{"compound": "monoclinic ZrO2", "space_group": "P21/c", "system": "Ni on Zr's site, net spin 1 μB at charge -1 and 2 μB at charge -2", "method": "HISS", "remark": "such values missed their lab check", "vertical emission energy if radiative (electron capture at charge -1) [eV]": 3.08, "vertical photoionization energy (electron release from charge -2) [eV]": 5.65}
{"compound": "P on Si's site with added H near the interface of HfO2 on Si(001)", "system": "8.5 Å into the Si from interface 1, the upper (001) face of Si against HfO2", "method": "HISS", "remark": "one site in one model; the passivant doesn't stay bonded at the defect; not checked against measurements", "passivation reaction energy (negative if exothermic) exchanging atoms with H2 molecules (Fermi level at mid-gap of Si) [eV]": 1.39}
{"compound": "gallium monophosphide", "system": "Mg-Zn pair (Mg_Ga–Zn_Ga), net charge -1, electron spin 1/2, roughly Cs local symmetry", "method": "HSE06", "remark": "probably depends on the cell's size", "net spin on all the Ga atoms [electrons]": 0.04, "net spin on all the Mg atoms [electrons]": 0.04, "net spin on all the P atoms [electrons]": 0.89, "net spin on all the Zn atoms [electrons]": 0.03}
{"compound": "diamond (carbon)", "system": "Mg-N pair (Mg_C–N_C), charge 0, spin 1/2, about Cs symmetry, nucleus: N with 3 C at 1.48 Å and 1 Mg at 1.80 Å, part of the defect, 3.04 Å from the atom with the most spin", "method": "PBEsol on HSE06 geometries", "remark": "not a gapped ground state in this method", "isotropic ¹⁴N hyperfine coupling a [MHz]": -1.06, "axial ¹⁴N hyperfine coupling b (A∥ = a + 2b) [MHz]": 0.07, "quadrupole coupling eQVzz/h of ¹⁴N [MHz]": -6.79, "net spin on the atom (in its Voronoi cell) [electrons]": 0.001}